Relaxed structures from a DFT study of these cases:
- a Ga vacancy with added 2 H near the interface of Si3N4 on the polar faces of Al0.25Ga0.75N
- a Ga vacancy near the interface of Si3N4 on the polar faces of Al0.25Ga0.75N

They can include metastable forms and reference structures, such as a clean host or a free molecule. Learned potentials proposed many of the starting structures, and made any amorphous part.

A periodic cell (Al20Ga54H23N146Si50, net moment 1 μB), relaxed in r2SCAN:
293
Lattice="11.4786 0 0 -0.4415 11.4701 0 -0.3003 -0.2072 23.7841" pbc="T T T"
N 10.184 1.206 0.453
N 0.034 6.623 0.524
N 9.164 4.407 0.67
N 6.975 1.983 0.769
N 3.817 2.713 0.831
N 0.737 3.516 0.83
N 6.071 5.024 0.759
N 2.105 8.899 0.831
N 10.537 9.678 0.791
N 4.285 11.08 0.77
N 1.619 0.412 0.94
N 3.082 5.801 0.933
N 8.269 7.36 0.879
N 5.213 8.039 0.89
N 7.424 10.422 0.961
Ga 8.725 2.501 1.23
Al 9.206 10.973 1.244
Al 0.388 1.676 1.344
Ga 10.11 7.837 1.266
Ga 6.511 0.287 1.417
Ga 3.342 0.893 1.43
Ga 5.673 3.189 1.39
Ga 10.94 4.866 1.392
Ga 7.817 5.563 1.43
Al 4.744 6.265 1.438
Ga 1.778 7.048 1.365
Al 0.816 10.184 1.395
Ga 2.562 4.095 1.452
Ga 6.961 8.629 1.504
Ga 3.882 9.332 1.486
N 8.774 2.517 3.239
N 10.071 7.805 3.222
N 9.172 10.955 3.16
N 0.346 1.749 3.263
N 5.646 3.318 3.347
N 10.955 4.838 3.301
N 7.807 5.533 3.347
N 0.813 10.066 3.32
N 6.495 0.217 3.358
N 3.466 0.953 3.38
N 2.56 4.058 3.399
N 4.808 6.325 3.359
N 1.726 7.119 3.362
N 6.926 8.61 3.41
N 3.876 9.324 3.412
Ga 10.456 9.623 3.774
Ga 1.661 0.435 3.909
Ga 10.079 1.24 3.912
Ga 6.984 2.016 3.928
Ga 9.191 4.287 3.945
Al 3.028 5.831 3.923
Ga 8.302 7.329 3.942
Ga 7.413 10.432 3.931
Ga 3.888 2.756 3.978
Ga 0.792 3.513 3.967
Al 6.072 5.053 3.964
Ga -0.045 6.607 3.967
Al 5.202 8.073 3.994
Al 2.115 8.861 3.987
Ga 4.321 11.146 4.033
N 10.261 9.595 5.721
N 6.101 5.041 5.847
N 2.993 5.851 5.848
N 1.708 0.47 5.889
N 10.097 1.225 5.865
N 6.987 1.959 5.901
N 3.901 2.777 5.92
N 0.773 3.533 5.922
N 9.254 4.303 5.895
N -0.018 6.561 5.907
N 8.307 7.343 5.863
N 5.206 8.11 5.872
N 2.208 8.851 5.893
H -0.318 10.025 5.898
N 7.353 10.45 5.878
N 4.35 11.135 5.99
Al 6.529 0.219 6.536
Ga 8.767 2.505 6.513
Ga 5.679 3.271 6.538
Ga 2.563 4.062 6.531
Al 10.987 4.809 6.526
Ga 7.867 5.557 6.497
Ga 4.773 6.312 6.52
Al 1.717 7.099 6.507
Ga 10.079 7.816 6.536
Ga 6.982 8.629 6.495
Al 3.964 9.343 6.537
Ga 9.106 10.946 6.505
Ga 3.489 1.025 6.585
Ga 0.377 1.73 6.579
Ga 1.317 10.267 6.808
N 6.53 0.216 8.44
N 11.014 4.788 8.419
N 7.815 5.536 8.428
N 1.738 7.108 8.39
N 10.056 7.782 8.39
N 6.949 8.614 8.439
N 3.959 9.317 8.422
N 9.056 11.047 8.401
N 3.453 1.046 8.543
N 0.44 1.702 8.546
N 8.776 2.502 8.456
N 5.646 3.288 8.493
N 2.623 4.017 8.489
N 4.832 6.313 8.478
N 1.025 10.248 8.59
Ga 9.216 4.329 9.021
Ga -0.052 6.655 9.019
Ga 8.341 7.363 9.005
Al 5.24 8.082 9.04
Ga 10.124 1.233 9.13
Ga 6.995 1.997 9.092
Al 3.92 2.784 9.119
Ga 0.852 3.529 9.139
Al 6.115 5.034 9.055
Ga 3.021 5.827 9.096
Ga 7.413 10.38 9.102
Ga 4.302 11.133 9.072
Al 1.747 0.469 9.226
Ga 2.159 8.857 9.173
H 10.692 9.983 10.415
N 9.209 4.327 10.947
N 6.144 5.015 10.948
N 8.36 7.398 10.922
N 5.23 8.093 10.927
N 3.924 2.789 11.019
N 2.976 5.855 11.046
N -0.001 6.668 10.95
N 4.272 11.059 11.017
N 10.085 1.304 11.068
N 7.054 1.988 11.065
N 0.829 3.51 11.143
N 2.206 8.816 11.132
N 7.449 10.417 11.059
N 1.721 0.487 11.161
N 10.593 9.816 11.427
Ga 10.979 4.891 11.52
Ga 6.479 0.174 11.59
Al 8.799 2.597 11.575
Ga 5.696 3.249 11.643
Ga 7.879 5.638 11.578
Ga 4.796 6.279 11.564
Ga 10.114 7.92 11.585
Ga 7.002 8.599 11.574
Al 3.956 9.273 11.63
Ga 3.517 0.999 11.723
Al 0.363 1.729 11.685
Al 1.681 7.082 11.693
Ga 2.612 4.075 11.791
Ga 9.108 11.073 11.832
Ga 1.019 10.149 11.954
H 3.853 1.175 13.319
H 0.205 1.533 13.258
N 6.102 -0.006 13.418
N 8.945 2.953 13.385
N 10.802 5.209 13.453
N 8.082 5.779 13.497
N 5.014 6.116 13.462
N 10.001 7.822 13.492
N 6.989 8.288 13.46
N 1.403 7.162 13.564
N 4.076 8.696 13.576
N 5.585 3.159 13.726
N 2.958 4.282 13.665
N 9.022 0.008 13.822
H -0.007 4.541 13.867
Si 9.155 4.574 13.931
N 1.616 9.845 13.855
H 6.555 3.402 13.962
Si 8.408 7.422 14.007
H 4.279 9.628 13.975
Si -0.209 6.849 14.119
Si 5.502 7.621 14.053
Si 4.563 4.662 14.215
H 0.443 2.658 14.297
Si 2.402 8.342 14.335
Si 5.567 1.337 14.418
H 9.323 10.986 14.376
Si 6.952 11.196 14.496
Si 8.824 1.74 14.575
N 0.554 3.393 15.01
N 7.241 1.395 15.137
Si 2.176 3.902 15.125
Si 0.906 10.61 15.133
N 1.524 0.813 15.381
N 10.676 10.649 15.538
N 9.204 4.326 15.601
N 3.374 2.74 15.71
N 8.472 7.865 15.716
N 4.65 0.456 15.77
N 10.089 1.842 15.774
N 5.696 7.656 15.766
N 6.589 10.182 15.795
N 4.713 4.839 15.949
N -0.38 6.796 15.873
Si 10.617 3.463 16.029
N 2.812 8.046 16.023
Si -0.105 0.814 16.137
Si 3.024 1.18 16.148
H 9.041 5.119 16.207
N 1.953 5.256 16.252
Si 7.042 8.593 16.298
Si 4.543 3.347 16.84
Si 9.809 7.588 16.752
Si 4.379 7.93 16.76
N 1.287 10.03 16.77
Si 5.266 10.867 16.781
H 6.417 2.058 16.916
Si 0.502 5.755 17.007
Si 3.447 5.397 17.057
Si -0.367 10.204 17.161
N 4.249 9.577 17.398
N 11.072 4.213 17.471
Si 2.513 9.166 17.463
N 5.698 2.364 17.58
H 6.811 6.048 17.69
N 2.594 1.353 17.794
N 10.301 8.919 17.799
N -0.15 0.322 17.864
N 9.399 6.437 17.943
N 6.855 0.124 18.035
N 4.061 6.701 17.96
N 7.087 8.769 18.012
N 3.496 4.006 18.056
H 2.033 0.618 18.197
N 0.607 6.747 18.445
H 8.745 2.142 18.491
Si 7.927 5.995 18.647
Si 7.371 10.362 18.738
Si 2.668 2.736 18.791
Si 10.058 3.888 18.908
Si 5.918 1.279 19.009
N 9.635 2.208 18.98
N 8.351 4.431 19.196
Si 10.568 6.512 19.225
N 2.108 8.847 19.197
Si 10.355 0.688 19.276
N 8.976 10.672 19.364
Si 10.109 9.297 19.501
Si 6.5 8.127 19.574
Si 4.273 6.279 19.68
N 4.976 -0.059 19.811
N 1.291 3.028 19.818
Si 1.605 7.267 19.798
N 10.926 4.979 19.934
N 3.801 2.308 19.984
N 5.422 4.906 20.022
N 2.564 5.859 20.132
N 7.496 6.863 20.101
N 4.893 7.926 20.131
N 6.394 2.48 20.231
N 9.902 7.771 20.172
N 6.635 9.757 20.174
Si 7.104 4.049 20.292
N 2.138 0.318 20.363
Si 1.715 10.063 20.438
Si 1.123 4.653 20.466
N -0.03 9.889 20.46
Si 3.77 0.746 20.648
Si 4.889 3.372 20.611
Si 4.779 9.74 20.657
Si 1.122 1.597 20.903
N 10.982 0.939 20.993
H -0.39 10.705 20.971
Si 8.694 7.376 21.319
N 0.705 7.368 21.417
H 0.164 8.232 21.376
N 3.134 9.877 21.532
Si 7.261 10.098 21.77
N 8.361 0.289 22.003
N 7.34 4.326 22.032
N 0.774 4.826 22.179
N 9.543 6.03 22.211
N 8.209 8.752 22.17
H 7.555 0.833 22.337
N 4.065 0.945 22.328
N 4.497 3.65 22.266
N 5.527 10.153 22.262
Si 9.798 1.265 22.36
N 1.658 2.294 22.392
N 10.1 3.042 22.366
H 5.464 6.145 22.391
Si -0.165 6.237 22.492
Si 8.95 4.408 22.68
Si 5.753 4.753 22.79
Si 4.04 10.83 22.806
Si 3.412 2.414 22.893
Si 0.362 3.349 22.89
H 10.201 9.451 23.549
H 1.882 8.673 23.593
H 7.895 7.3 23.652
H 4.928 7.885 23.652
H 6.847 10.12 23.776

A periodic cell (Al20Ga54H23N146Si50, charge -1), relaxed in r2SCAN:
293
Lattice="11.4786 0 0 -0.4415 11.4701 0 -0.3003 -0.2072 23.7841" pbc="T T T"
N 10.187 1.204 0.452
N 0.036 6.624 0.524
N 9.166 4.407 0.669
N 6.977 1.982 0.761
N 3.82 2.712 0.83
N 0.74 3.516 0.83
N 6.076 5.023 0.759
N 2.109 8.899 0.832
N 10.542 9.678 0.791
N 4.288 11.079 0.769
N 1.621 0.411 0.933
N 3.088 5.8 0.923
N 8.275 7.362 0.881
N 5.219 8.038 0.89
N 7.43 10.422 0.96
Ga 8.725 2.5 1.241
Al 0.391 1.673 1.35
Ga 10.116 7.84 1.28
Al 9.211 10.971 1.256
Ga 6.518 0.286 1.423
Ga 3.342 0.891 1.436
Ga 5.678 3.186 1.397
Ga 10.942 4.865 1.397
Ga 7.822 5.566 1.436
Al 4.747 6.265 1.442
Ga 1.783 7.047 1.369
Al 0.819 10.184 1.403
Ga 2.567 4.097 1.456
Ga 6.967 8.63 1.513
Ga 3.887 9.331 1.49
N 8.777 2.517 3.24
N 10.078 7.809 3.228
N 9.179 10.954 3.162
N 0.348 1.747 3.262
N 5.65 3.317 3.348
N 10.958 4.837 3.301
N 7.811 5.535 3.349
N 0.82 10.065 3.321
N 6.5 0.216 3.358
N 3.468 0.952 3.38
N 2.564 4.057 3.398
N 4.811 6.324 3.358
N 1.731 7.116 3.358
N 6.931 8.612 3.413
N 3.882 9.323 3.412
Ga 10.463 9.627 3.805
Ga 1.663 0.433 3.921
Ga 10.08 1.235 3.931
Ga 6.988 2.014 3.942
Al 3.032 5.829 3.932
Ga 3.891 2.755 3.985
Ga 0.794 3.51 3.974
Ga 9.194 4.286 3.955
Al 6.077 5.054 3.971
Ga -0.042 6.607 3.978
Ga 8.31 7.333 3.956
Al 5.209 8.074 4.001
Al 2.12 8.859 3.991
Ga 7.423 10.435 3.954
Ga 4.326 11.146 4.041
N 10.258 9.608 5.733
N 6.106 5.042 5.849
N 1.705 0.465 5.892
N 10.094 1.224 5.869
N 6.987 1.96 5.905
N 3.902 2.773 5.922
N 0.775 3.53 5.923
N 9.256 4.307 5.896
N 2.999 5.846 5.85
N -0.01 6.558 5.907
N 8.317 7.35 5.868
N 5.21 8.109 5.874
N 2.216 8.842 5.891
H -0.367 10.111 5.948
N 7.349 10.454 5.884
N 4.347 11.134 5.991
Ga 8.771 2.504 6.531
Ga 5.682 3.272 6.546
Ga 2.563 4.058 6.537
Al 10.99 4.808 6.533
Ga 7.875 5.567 6.51
Ga 4.779 6.313 6.527
Al 1.721 7.092 6.51
Ga 6.991 8.636 6.508
Al 3.968 9.341 6.543
Al 6.529 0.218 6.553
Ga 3.484 1.019 6.594
Ga 0.367 1.724 6.59
Ga 10.093 7.83 6.569
Ga 9.091 10.954 6.604
Ga 1.307 10.248 6.801
N 6.506 0.222 8.448
N 11.022 4.767 8.422
N 7.81 5.548 8.434
N 1.744 7.097 8.391
N 10.08 7.756 8.406
N 6.957 8.624 8.445
N 3.968 9.312 8.425
N 3.443 1.049 8.548
N 0.431 1.694 8.549
N 8.766 2.535 8.464
N 5.639 3.294 8.498
N 2.622 4.014 8.493
N 4.834 6.316 8.482
N 9.122 10.998 8.455
N 1.056 10.241 8.585
Ga 9.211 4.337 9.018
Ga -0.054 6.635 9.013
Ga 8.363 7.38 8.998
Al 5.257 8.088 9.039
Ga 10.085 1.188 9.104
Ga 6.999 1.995 9.084
Al 3.918 2.782 9.117
Ga 0.844 3.51 9.134
Al 6.119 5.037 9.053
Ga 3.025 5.823 9.094
Ga 7.472 10.414 9.078
Ga 4.301 11.135 9.067
Al 1.734 0.464 9.217
Ga 2.169 8.846 9.167
H 10.657 9.979 10.387
N 6.143 5.017 10.95
N 8.358 7.401 10.924
N 5.23 8.093 10.93
N 3.922 2.788 11.022
N 9.207 4.333 10.952
N 2.978 5.851 11.047
N 0.003 6.661 10.954
N 4.264 11.059 11.02
N 10.08 1.313 11.067
N 7.05 1.99 11.067
N 0.829 3.507 11.145
N 2.206 8.81 11.132
N 7.441 10.421 11.059
N 1.719 0.487 11.162
N 10.59 9.815 11.407
Ga 10.978 4.888 11.513
Ga 6.478 0.171 11.578
Al 8.799 2.598 11.566
Ga 5.697 3.251 11.635
Ga 7.88 5.643 11.571
Ga 4.797 6.282 11.559
Ga 10.116 7.922 11.566
Ga 7.004 8.609 11.563
Al 3.955 9.273 11.623
Ga 3.516 0.997 11.71
Al 0.352 1.728 11.675
Al 1.681 7.078 11.688
Ga 2.608 4.073 11.785
Ga 9.105 11.075 11.796
Ga 1.009 10.145 11.93
H 3.892 1.192 13.326
H 0.208 1.543 13.255
N 6.093 -0.017 13.412
N 8.937 2.956 13.385
N 10.799 5.209 13.453
N 8.079 5.782 13.498
N 5.008 6.118 13.462
N 10.001 7.824 13.485
N 6.987 8.291 13.459
N 1.403 7.158 13.565
N 4.073 8.696 13.577
N 5.58 3.164 13.723
N 2.954 4.28 13.664
N 9.011 0.014 13.82
H -0.011 4.542 13.864
Si 9.15 4.576 13.926
N 1.61 9.844 13.851
H 6.549 3.4 13.962
Si 8.407 7.425 13.997
Si 5.501 7.622 14.047
H 4.278 9.631 13.968
Si -0.212 6.85 14.11
Si 4.56 4.661 14.209
H 0.437 2.659 14.289
Si 2.4 8.344 14.328
Si 5.539 1.33 14.393
H 9.311 10.987 14.363
Si 6.942 11.199 14.489
Si 8.811 1.738 14.567
N 0.55 3.387 15.012
N 7.223 1.396 15.127
Si 2.172 3.9 15.121
Si 0.902 10.608 15.128
N 1.518 0.812 15.381
N 10.672 10.648 15.538
N 9.2 4.33 15.598
N 3.367 2.737 15.711
N 8.472 7.869 15.712
N 4.639 0.449 15.768
N 10.077 1.842 15.773
N 5.694 7.655 15.764
N 6.584 10.184 15.792
N 4.709 4.837 15.946
N -0.381 6.798 15.87
Si 10.61 3.462 16.023
N 2.81 8.046 16.022
Si -0.113 0.815 16.13
Si 3.018 1.176 16.147
H 9.046 5.128 16.2
N 1.95 5.253 16.252
Si 7.039 8.595 16.29
Si 9.808 7.591 16.746
Si 4.539 3.345 16.834
Si 4.377 7.93 16.756
N 1.286 10.032 16.77
Si 5.261 10.867 16.774
H 6.405 2.049 16.901
Si 0.498 5.755 17.001
Si 3.446 5.395 17.053
Si -0.368 10.207 17.159
N 4.248 9.575 17.399
N 11.067 4.212 17.467
Si 2.512 9.165 17.458
N 5.695 2.361 17.573
H 6.809 6.049 17.687
N 2.589 1.352 17.794
N 10.301 8.921 17.798
N -0.154 0.324 17.862
N 9.397 6.44 17.94
N 6.854 0.124 18.031
N 4.059 6.7 17.957
N 7.087 8.769 18.008
N 3.496 4.005 18.055
H 2.023 0.62 18.195
N 0.606 6.746 18.443
H 8.75 2.14 18.477
Si 7.926 5.996 18.642
Si 7.37 10.362 18.733
Si 2.666 2.736 18.789
Si 10.056 3.889 18.903
Si 5.919 1.28 19.003
N 9.632 2.208 18.981
N 8.349 4.432 19.192
Si 10.566 6.513 19.222
N 2.106 8.846 19.195
Si 10.354 0.689 19.275
N 8.975 10.672 19.363
Si 10.108 9.298 19.498
Si 6.499 8.128 19.569
Si 4.272 6.279 19.675
N 4.975 -0.056 19.808
N 1.288 3.028 19.816
Si 1.603 7.266 19.795
N 10.923 4.979 19.93
N 3.797 2.31 19.985
N 5.421 4.906 20.018
N 2.562 5.859 20.13
N 7.496 6.864 20.098
N 4.892 7.926 20.128
N 6.392 2.482 20.225
N 9.901 7.771 20.17
N 6.634 9.758 20.171
Si 7.104 4.05 20.29
N 2.137 0.318 20.363
Si 1.714 10.063 20.436
Si 1.119 4.652 20.464
N -0.031 9.889 20.457
Si 3.769 0.747 20.647
Si 4.887 3.373 20.609
Si 4.779 9.742 20.653
Si 1.121 1.597 20.903
N 10.981 0.938 20.992
H -0.39 10.707 20.968
Si 8.693 7.375 21.317
N 0.704 7.367 21.415
H 0.163 8.231 21.375
N 3.135 9.878 21.529
Si 7.26 10.099 21.767
N 8.36 0.29 22.003
N 7.341 4.324 22.029
N 0.771 4.826 22.177
N 9.542 6.03 22.208
N 8.208 8.752 22.163
N 4.066 0.944 22.326
N 4.5 3.649 22.265
N 5.526 10.154 22.256
H 7.559 0.828 22.356
Si 9.799 1.264 22.367
N 1.661 2.295 22.389
N 10.102 3.042 22.365
H 5.466 6.141 22.389
Si -0.165 6.238 22.495
Si 8.951 4.407 22.683
Si 5.756 4.75 22.794
Si 4.041 10.83 22.808
Si 3.415 2.413 22.895
Si 0.363 3.349 22.892
H 1.885 8.674 23.595
H 10.207 9.452 23.55
H 7.903 7.301 23.655
H 4.936 7.885 23.653
H 6.86 10.117 23.775

A periodic cell (Al20Ga54H23N146Si50, charge +5), relaxed in r2SCAN:
293
Lattice="11.4786 0 0 -0.4415 11.4701 0 -0.3003 -0.2072 23.7841" pbc="T T T"
H 7.098 10.315 0.008
N 10.19 1.208 0.459
N 0.048 6.599 0.533
N 9.173 4.395 0.685
N 6.987 1.972 0.822
N 3.829 2.708 0.834
N 0.747 3.503 0.836
N 6.078 5.013 0.767
N 2.137 8.874 0.781
N 4.297 11.078 0.78
N 1.633 0.424 0.94
N 8.258 7.34 0.906
N 5.23 8.027 0.9
N 10.536 9.657 0.871
N 3.096 5.781 0.982
N 7.413 10.411 0.97
Ga 8.741 2.489 1.218
Ga 10.102 7.747 1.182
Al 9.167 11.009 1.189
Al 0.386 1.67 1.332
Ga 1.795 7.034 1.323
Al 0.89 10.184 1.293
Ga 6.507 0.277 1.428
Ga 3.365 0.896 1.408
Ga 5.673 3.183 1.377
Ga 2.567 4.067 1.442
Ga 10.949 4.83 1.378
Ga 7.812 5.527 1.424
Al 4.764 6.252 1.431
Ga 6.959 8.629 1.512
Ga 3.902 9.325 1.462
N 9.175 10.934 3.171
N 0.332 1.717 3.275
N 8.788 2.478 3.27
N 10.957 4.801 3.31
N 10.069 7.768 3.283
Ga 10.508 9.605 3.259
N 0.851 10.048 3.269
N 6.517 0.184 3.393
N 3.473 0.931 3.375
N 5.645 3.295 3.356
N 2.559 4.025 3.405
N 7.812 5.505 3.367
N 4.823 6.312 3.368
N 1.735 7.097 3.354
N 6.93 8.605 3.446
N 3.878 9.306 3.403
Ga 1.672 0.432 3.875
Ga 10.083 1.21 3.946
Ga 6.985 2 3.908
Ga 0.802 3.475 3.949
Ga 9.193 4.246 3.93
Al 3.043 5.797 3.873
Ga 0.004 6.541 3.896
Ga 8.255 7.296 3.897
Ga 3.891 2.729 3.967
Al 6.064 5.023 3.951
Al 5.188 8.06 3.983
Al 2.133 8.832 3.957
Ga 7.434 10.42 3.959
Ga 4.324 11.127 4.012
H 10.616 9.974 5.242
N 6.095 5.02 5.848
N 2.989 5.818 5.831
N 1.684 0.432 5.877
N 6.983 1.943 5.903
N 3.884 2.732 5.925
N 0.762 3.5 5.924
N 9.247 4.267 5.904
N -0.02 6.523 5.934
N 8.308 7.336 5.912
N 5.183 8.108 5.878
N 2.171 8.831 5.873
N 10.082 1.147 5.953
N 7.433 10.439 5.956
N 4.356 11.114 5.981
Ga 10.104 7.793 6.077
N 10.558 9.64 6.205
Al 6.522 0.213 6.51
Ga 3.449 0.959 6.546
Ga 8.745 2.466 6.51
Ga 5.656 3.234 6.512
Ga 2.561 4.026 6.497
Al 10.972 4.746 6.494
Ga 7.854 5.498 6.452
Ga 4.764 6.292 6.48
Al 1.748 7.081 6.451
Ga 6.94 8.639 6.465
Al 3.903 9.355 6.498
Ga 0.378 1.698 6.558
Ga 0.966 10.149 6.586
Ga 9.145 10.906 6.695
N 6.497 0.23 8.427
N 10.982 4.755 8.403
N 7.808 5.509 8.401
N 1.757 7.104 8.36
N 6.893 8.638 8.423
N 3.92 9.332 8.401
N 3.395 1.002 8.53
N 8.753 2.472 8.467
N 5.615 3.262 8.481
N 2.593 3.993 8.479
N 4.833 6.3 8.458
N 1 10.194 8.52
N 0.392 1.654 8.553
N 9.171 10.845 8.738
H 0.076 9.856 8.786
Ga 9.186 4.288 9.047
Al 5.158 8.076 9.018
Ga 6.959 2.003 9.112
Al 3.89 2.747 9.1
Al 6.065 4.981 9.054
Ga 3.074 5.769 9.098
Ga 0.231 6.339 9.095
Ga 7.953 7.249 9.077
Ga 4.266 11.145 9.075
Al 1.719 0.46 9.207
Ga 10.086 1.283 9.21
Ga 0.864 3.449 9.163
Ga 2.214 8.838 9.158
Ga 7.236 10.408 9.161
N 9.781 9.75 9.41
N 9.928 9.768 10.66
N 6.116 5.003 10.942
N -0.014 6.669 10.909
N 8.305 7.371 10.883
N 5.212 8.072 10.895
N 3.885 2.787 10.999
N 9.182 4.348 10.952
N 2.95 5.854 11.031
N 4.199 11.061 11.021
N 1.624 0.436 11.124
N 10.031 1.357 11.118
N 7.016 2.003 11.076
N 2.213 8.818 11.114
N 7.279 10.44 11.077
N 0.803 3.494 11.151
Ga 10.059 7.863 11.503
Ga 6.36 0.234 11.65
Al 8.739 2.644 11.624
Ga 10.946 4.851 11.58
Ga 7.829 5.607 11.635
Ga 4.774 6.269 11.588
Ga 6.943 8.61 11.599
Al 3.995 9.259 11.648
Ga 3.467 1.042 11.743
Al 0.317 1.718 11.741
Ga 5.647 3.246 11.677
Al 1.693 7.092 11.721
Ga 2.596 4.074 11.827
Ga 8.887 11.196 11.813
Ga 1.388 10.261 12.072
H 3.516 1.102 13.302
H 0.221 1.482 13.297
N 8.928 3.009 13.408
N 10.022 7.917 13.385
N 6.989 8.314 13.444
N 6.063 0.083 13.469
N 10.805 5.262 13.46
N 8.114 5.842 13.503
N 5.035 6.125 13.46
N 1.41 7.205 13.553
N 4.098 8.705 13.569
N 5.58 3.168 13.742
N 2.964 4.315 13.666
N 9.009 0.027 13.796
H 6.556 3.421 13.946
H -0.003 4.602 13.916
N 1.676 9.87 13.889
Si 9.158 4.624 13.98
Si 8.427 7.497 14.002
H 4.299 9.632 13.986
Si -0.201 6.912 14.114
Si 5.518 7.625 14.079
Si 4.565 4.683 14.246
H 0.457 2.682 14.312
H 9.326 11.004 14.337
Si 2.443 8.333 14.372
Si 5.63 1.405 14.547
Si 6.944 11.227 14.518
Si 8.847 1.789 14.605
N 0.556 3.446 14.988
Si 2.184 3.932 15.141
N 7.287 1.425 15.182
Si 0.928 10.646 15.164
N 1.543 0.846 15.383
N 10.695 10.669 15.528
N 9.217 4.359 15.63
N 3.397 2.772 15.707
N 8.505 7.934 15.688
N 4.673 0.502 15.806
N 10.122 1.871 15.762
N -0.379 6.848 15.848
N 5.723 7.675 15.773
N 6.589 10.204 15.794
Si 10.639 3.493 16.047
N 4.722 4.872 15.96
N 2.842 8.054 16.028
Si -0.088 0.831 16.152
Si 3.037 1.218 16.168
N 1.963 5.295 16.242
H 9.052 5.13 16.267
Si 7.063 8.626 16.313
Si 9.818 7.627 16.762
Si 4.408 7.946 16.784
N 1.303 10.034 16.766
Si 5.28 10.889 16.819
Si 4.558 3.381 16.867
H 6.475 2.135 16.982
Si 0.512 5.79 17.007
Si 3.448 5.426 17.073
Si -0.356 10.219 17.167
N 4.261 9.594 17.4
N -0.38 4.246 17.477
Si 2.529 9.185 17.489
N 5.714 2.404 17.608
H 6.818 6.066 17.706
N 2.594 1.384 17.799
N 10.308 8.943 17.806
N -0.135 0.339 17.86
N 9.406 6.458 17.93
N 6.866 0.143 18.047
N 4.074 6.724 17.972
N 7.106 8.79 18.017
N 3.494 4.033 18.062
H 2.049 0.642 18.212
N 0.617 6.782 18.435
H 8.736 2.174 18.558
Si 7.94 6.013 18.657
Si 2.681 2.757 18.806
Si 7.39 10.383 18.755
Si 10.079 3.911 18.923
Si 5.925 1.296 19.035
N 9.662 2.232 18.975
N 8.373 4.452 19.208
Si 10.579 6.536 19.221
N 2.124 8.866 19.206
Si 10.369 0.707 19.275
N 8.995 10.694 19.371
Si 10.124 9.318 19.517
Si 6.516 8.14 19.582
Si 4.289 6.293 19.697
N 4.995 -0.059 19.825
N 1.31 3.043 19.833
Si 1.619 7.284 19.799
N 10.95 5.008 19.942
N 3.834 2.312 19.976
N 5.438 4.919 20.039
N 2.574 5.875 20.133
N 7.513 6.881 20.114
N 4.909 7.94 20.138
N 9.913 7.786 20.177
N 6.662 9.763 20.19
N 6.42 2.491 20.253
Si 7.121 4.065 20.298
N 2.156 0.33 20.365
Si 1.15 4.67 20.469
N -0.015 9.901 20.476
Si 1.729 10.077 20.452
Si 4.909 3.381 20.62
Si 3.787 0.753 20.651
Si 4.796 9.74 20.669
Si 1.141 1.606 20.905
N 10.998 0.954 20.992
H -0.373 10.719 20.985
Si 8.709 7.393 21.327
N 0.717 7.381 21.424
H 0.174 8.245 21.384
N 3.149 9.88 21.549
Si 7.282 10.104 21.783
N 8.375 0.297 22.012
N 7.351 4.339 22.045
N 0.796 4.831 22.189
N 9.553 6.045 22.235
N 8.245 8.765 22.215
H 7.557 0.859 22.274
N 4.082 0.951 22.337
Si 9.81 1.28 22.327
N 4.505 3.659 22.276
N 5.549 10.152 22.282
N 1.672 2.293 22.402
N 10.111 3.052 22.375
H 5.47 6.164 22.419
Si -0.153 6.234 22.463
Si 8.959 4.413 22.678
Si 5.761 4.763 22.783
Si 4.058 10.835 22.802
Si 3.424 2.419 22.887
Si 0.377 3.35 22.883
H 1.945 8.626 23.544
H 10.131 9.412 23.624
H 7.866 7.285 23.676
H 4.96 7.876 23.661
